## ScV$_2$Al$_4$ (I4/mmm), under 8 GPa
DFT (r2SCAN) results
density of states within about 0.2 eV of the Fermi energy: 0.465 states/eV per atom

## Ti2CoSb (P21/m)
DFT-PBEsol results
density of states within about 0.2 eV of the Fermi energy: 0.814 states/eV per atom
polycrystalline shear modulus in the Voigt-Reuss-Hill approximation: 55.18 GPa
Hill-averaged Young's modulus: 145.2 GPa
isotropic Poisson ratio (VRH): 0.315
v$_L$ (polycrystal): 5.425 km s⁻¹
shear sound speed (polycrystalline): 2.818 km s⁻¹

## molybdenum diphosphide (C2/m), uniaxial strain ∥ [001]: -1.2%
hybrid DFT (HSE06) results
density of states within about 0.2 eV of the Fermi energy: 0.136 states/eV per atom
energy relative to the unstrained structure: 2.040 meV atom⁻¹
tension-positive uniaxial stress: -3.952 GPa

## CuPtNi$_2$Al$_2$ (Amm2), uniaxial strain ∥ [001]: -1.6%
DFT-PBEsol results
density of states within about 0.2 eV of the Fermi energy: 0.429 states/eV per atom
energy relative to the unstrained structure: 1.328 meV atom⁻¹
tension-positive uniaxial stress: -2.216 GPa

## Ti2SnS3Se3 (P3m1), -0.5% uniaxial strain along [1-100]
rev-vdW-DF2 results
density of states within about 0.2 eV of the Fermi energy: 0.202 states/eV per atom
energy relative to the unstrained structure: 0.231 meV atom⁻¹
tension-positive uniaxial stress: -0.550 GPa

## MgLaNi$_2$Bi$_2$ (P$\bar{3}$m1)
mBEEF results
density of states within about 0.2 eV of the Fermi energy: 0.539 states/eV per atom

## VRu$_7$ (P$\bar{6}$m2)
PBEsol+SOC results
density of states within about 0.2 eV of the Fermi energy: 1.018 states/eV per atom

## vanadium disilicide (Fm$\bar{3}$m)
r2SCAN+SOC results
density of states within about 0.2 eV of the Fermi energy: 0.772 states/eV per atom
maximum local spin moment: 2.027 Bohr magnetons
highest atom-resolved orbital moment m$_L$ in absolute value: 0.023 Bohr magnetons
total energy with respect to the P6422 structure: 680.7 meV atom⁻¹